Simulation summary

UNbVO8 in No. 2
functional: r2SCAN
optical dielectric constant: 6.01

Be2AlF7 in No. 176
functional: r2SCAN
optical dielectric constant: 1.74

cadmium pyrophosphate in No. 12
functional: r2SCAN
optical dielectric constant: 3.01
lowest optical phonon frequency ω_opt(Γ): 71 1/cm
highest Γ-point phonon frequency including LO–TO splitting: 1207 1/cm

zirconium tetrabromide in No. 14
functional: r2SCAN
optical dielectric constant: 4.52

potassium hexafluoroarsenate in No. 156
functional: r2SCAN
optical dielectric constant: 1.85

KSrBi in No. 129
functional: r2SCAN
optical dielectric constant: 6.10

ScSbO4 in No. 13
functional: r2SCAN
optical dielectric constant: 4.18
lowest optical phonon frequency ω_opt(Γ): 166 1/cm
highest Γ-point phonon frequency including LO–TO splitting: 798 1/cm

rhombohedral cesium germanium chloride in No. 160
functional: r2SCAN
optical dielectric constant: 3.53
lowest optical phonon frequency ω_opt(Γ): 39 1/cm
highest Γ-point phonon frequency including LO–TO splitting: 298 1/cm
average frequency ω_avg of the polar lattice vibrations: 50 1/cm

rutile titanium dioxide in No. 136
functional: HSE06
optical dielectric constant: 6.01
lowest optical phonon frequency ω_opt(Γ): 74 1/cm
highest Γ-point phonon frequency including LO–TO splitting: 829 1/cm
maximum principal-axis Born charge Z* for Ti: 7.24 e
maximum principal refractive index n_max: 2.59
experimental value: electronic permittivity = 7.37 (rutile, weighted mean over directions)

PbHgO2 in No. 166
functional: r2SCAN
optical dielectric constant: 5.49
lowest optical phonon frequency ω_opt(Γ): 34 1/cm
highest Γ-point phonon frequency including LO–TO splitting: 689 1/cm
average frequency ω_avg of the polar lattice vibrations: 38 1/cm

Ac2O2(C4O4) in C2/m
functional: r2SCAN
optical dielectric constant: 3.58

indium(I) tetrafluoroborate in No. 216
functional: HSE06
optical dielectric constant: 2.17
lowest optical phonon frequency ω_opt(Γ): -60 1/cm
highest Γ-point phonon frequency including LO–TO splitting: 1137 1/cm

TlAsF4 in No. 11
functional: HSE06
optical dielectric constant: 2.29
lowest optical phonon frequency ω_opt(Γ): 9 1/cm
highest Γ-point phonon frequency including LO–TO splitting: 668 1/cm

Sr3Ca2Au2O8 in No. 69
functional: r2SCAN
optical dielectric constant: 4.33
lowest optical phonon frequency ω_opt(Γ): 22 1/cm
highest Γ-point phonon frequency including LO–TO splitting: 647 1/cm

LaBiNb2O8 in No. 3
functional: r2SCAN
optical dielectric constant: 5.41
lowest optical phonon frequency ω_opt(Γ): 57 1/cm
highest Γ-point phonon frequency including LO–TO splitting: 801 1/cm
average frequency ω_avg of the polar lattice vibrations: 78 1/cm

CsV3O6(SeO3)2 in No. 173
functional: r2SCAN
optical dielectric constant: 4.21
lowest optical phonon frequency ω_opt(Γ): 49 1/cm
highest Γ-point phonon frequency including LO–TO splitting: 974 1/cm
average frequency ω_avg of the polar lattice vibrations: 142 1/cm

NaSbTe2 in No. 194
functional: r2SCAN
optical dielectric constant: 13.58
lowest optical phonon frequency ω_opt(Γ): 18 1/cm
highest Γ-point phonon frequency including LO–TO splitting: 173 1/cm

Na3LuTiO5 in No. 12
functional: HSE06
optical dielectric constant: 3.48
lowest optical phonon frequency ω_opt(Γ): 84 1/cm
highest Γ-point phonon frequency including LO–TO splitting: 672 1/cm

OsAsP in No. 31
functional: r2SCAN
optical dielectric constant: 17.09
lowest optical phonon frequency ω_opt(Γ): 146 1/cm
highest Γ-point phonon frequency including LO–TO splitting: 488 1/cm

lithium hexafluorosilicate in No. 71
functional: r2SCAN
optical dielectric constant: 1.69

VReO6 in No. 1
functional: r2SCAN
optical dielectric constant: 5.79
minimum optical vibrational frequency: 165 1/cm
highest Γ-point phonon frequency including LO–TO splitting: 1040 1/cm
maximum principal refractive index n_max: 2.68
maximum principal-axis Born charge Z* for V: 8.78 e

lithium thiocyanate in No. 63
functional: r2SCAN
optical dielectric constant: 2.82

Lu2AgCuTe4 in No. 8
functional: r2SCAN
optical dielectric constant: 9.93

Rb2PdAs2 in No. 63
functional: r2SCAN
optical dielectric constant: 6.90

K3NbTe3Se in Pnma
functional: r2SCAN
optical dielectric constant: 5.14

LiNbS2 in No. 160
functional: r2SCAN
optical dielectric constant: 11.58
lowest optical phonon frequency ω_opt(Γ): 220 1/cm
highest Γ-point phonon frequency including LO–TO splitting: 447 1/cm

Sr3GeO in Pnma
functional: r2SCAN
optical dielectric constant: 11.43

eitelite Na2Mg(CO3)2
functional: r2SCAN
optical dielectric constant: 2.41
minimum optical vibrational frequency: 108 1/cm
highest Γ-point phonon frequency including LO–TO splitting: 1591 1/cm
1/ε_∞ − 1/ε_0: 0.266

BaMg2P2 in P-3m1
functional: r2SCAN
optical dielectric constant: 7.24

matlockite (lead chlorofluoride)
functional: HSE06
optical dielectric constant: 4.10
minimum optical vibrational frequency: 34 1/cm
maximum phonon frequency ω_max: 350 1/cm

cotunnite-type PbBr2 in Pnma
functional: r2SCAN
optical dielectric constant: 5.56

BiOBr2 in No. 12
functional: r2SCAN
optical dielectric constant: 5.39